First-principles data

With PET-OMat-S (machine-learned potential), we obtain for ordered HgSe0.75S0.25 (space group #215) an alloy formation enthalpy from the F-43m parent compounds HgSe and HgS of 3.309 meV atom⁻¹.